amorphous In-Ga-Zn oxide (In:Ga:Zn = 5:1:6), O atom (bonded to 1 In and 3 Zn; 2.91 Å from the defect) at an O vacancy holding one H (charge -1; as H on metal; the missing O was bonded to 1 In and 2 Zn; nearest metals Zn at 1.9 Å, Zn at 2.0 Å, In at 2.4 Å, In at 2.7 Å and Zn at 2.8 Å) | r²SCAN (remark: not checked against measurements; a learned potential made the glass; metals trap two of the electrons, and in HSE06 such forms are almost never as stable as charge +1; without the cell's charged background, about 0.2 eV higher per unit of positive charge; with the core hole its sign may differ) | initial-state O 1s core-level shift (CLS) from the mean O binding energy in the defect-free film: -0.07 eV | defect-induced initial-state shift in the O 1s binding energy of the same atom: -0.01 eV
amorphous Ga2O3, O atom (bonded to 3 Ga; 3.05 Å from the defect) at interstitial H (charge -1; as H on metal; nearest metals Ga at 1.6 Å, Ga at 2.5 Å, Ga at 3.0 Å, Ga at 3.2 Å and Ga at 3.3 Å) | r²SCAN (remark: not checked against measurements; a learned potential made the glass; usually not the lowest form at this charge; includes a lasting rearrangement of the glass; without the cell's charged background, about 0.2 eV higher per unit of positive charge; with the core hole its sign may differ) | initial-state O 1s core-level shift (CLS) from the mean O binding energy in the defect-free film: -0.20 eV | defect-induced initial-state shift in the O 1s binding energy of the same atom: -0.14 eV
amorphous 1:1:2 indium-gallium-zinc oxide, O atom (bonded to 1 Ga and 2 Zn; 3.29 Å from the defect) at an O vacancy (charge 0; the missing O was bonded to 1 Ga and 2 Zn; nearest metals Zn at 1.6 Å, Ga at 1.6 Å, Zn at 2.1 Å, Zn at 3.3 Å and Ga at 3.3 Å) | r²SCAN (remark: not checked against measurements; a learned potential made the glass; includes a lasting rearrangement of the glass; with the core hole its sign may differ) | initial-state O 1s core-level shift (CLS) from the mean O binding energy in the defect-free film: 0.01 eV | defect-induced initial-state shift in the O 1s binding energy of the same atom: 0.23 eV
amorphous In-Ga-Zn oxide (In:Ga:Zn = 3:2:1), O atom (bonded to 2 In, 1 Ga and 1 Zn; 3.34 Å from the defect) at an O vacancy (charge +2; the missing O was bonded to 4 In; nearest metals In at 2.3 Å, In at 2.5 Å, In at 2.6 Å, In at 2.9 Å and In at 3.2 Å) | r²SCAN (remark: not checked against measurements; a learned potential made the glass; without the cell's charged background, about 0.2 eV higher per unit of positive charge; with the core hole its sign may differ) | initial-state O 1s core-level shift (CLS) from the mean O binding energy in the defect-free film: 0.68 eV | defect-induced initial-state shift in the O 1s binding energy of the same atom: 0.38 eV
amorphous In-Zn-O with In:Zn = 1:5, O atom (bonded to 1 In and 3 Zn; 3.86 Å from the defect) at an O vacancy holding two H (charge +2; as one H on metal and a hydroxyl; the missing O was bonded to 2 In and 2 Zn; nearest metals Zn at 1.9 Å, Zn at 1.9 Å, In at 2.6 Å, In at 2.9 Å and Zn at 3.3 Å) | r²SCAN (remark: not checked against measurements; a learned potential made the glass; without the cell's charged background, about 0.2 eV higher per unit of positive charge; with the core hole its sign may differ) | initial-state O 1s core-level shift (CLS) from the mean O binding energy in the defect-free film: -0.08 eV | defect-induced initial-state shift in the O 1s binding energy of the same atom: -0.10 eV
amorphous 2:1:2 indium-gallium-zinc oxide, O atom (bonded to 2 In, 1 Ga and 1 Zn; 3.23 Å from the defect) at an O vacancy with one H 3.2 Å away (charge -1; as H on metal; the missing O was bonded to 1 In, 1 Ga and 2 Zn; the metals nearest to the vacant site are Ga at 1.5 Å, In at 1.9 Å, Zn at 2.2 Å, In at 3.0 Å and In at 3.6 Å) | r²SCAN (remark: not checked against measurements; a learned potential made the glass; metals trap two of the electrons, and in HSE06 such forms are almost never as stable as charge +1; without the cell's charged background, about 0.2 eV higher per unit of positive charge; with the core hole its sign may differ) | initial-state O 1s core-level shift (CLS) from the mean O binding energy in the defect-free film: 0.06 eV | defect-induced initial-state shift in the O 1s binding energy of the same atom: -0.32 eV
amorphous In-Ga oxide (In:Ga = 2:1), O atom (bonded to 4 In; 3.24 Å from the defect) at an O vacancy (charge 0; the missing O was bonded to 3 In; nearest metals In at 1.6 Å, In at 1.9 Å, In at 2.3 Å, In at 3.3 Å and In at 3.5 Å) | r²SCAN (remark: not checked against measurements; a learned potential made the glass; with the core hole its sign may differ) | initial-state O 1s core-level shift (CLS) from the mean O binding energy in the defect-free film: 0.38 eV | defect-induced initial-state shift in the O 1s binding energy of the same atom: -0.22 eV
amorphous In-Ga-Zn oxide (In:Ga:Zn = 2:3:1), O atom (bonded to 2 Ga and 1 Zn; 3.45 Å from the defect) at interstitial H (charge +1; as a hydroxyl; nearest metals Ga at 2.6 Å, In at 2.7 Å, In at 2.7 Å, Zn at 3.2 Å and Ga at 3.2 Å) | r²SCAN (remark: not checked against measurements; a learned potential made the glass; includes a lasting rearrangement of the glass; without the cell's charged background, about 0.2 eV higher per unit of positive charge; with the core hole its sign may differ) | initial-state O 1s core-level shift (CLS) from the mean O binding energy in the defect-free film: 0.59 eV | defect-induced initial-state shift in the O 1s binding energy of the same atom: 0.06 eV